Calculated properties

At the MACE-MPA-0 (machine-learned potential) level, orthorhombic Sc$_{4}$CSe$_{3}$ [Cmmm] (remark: without LO-TO splitting) shows a highest phonon wavenumber at q = 0 (without LO–TO splitting) of 416 cm⁻¹.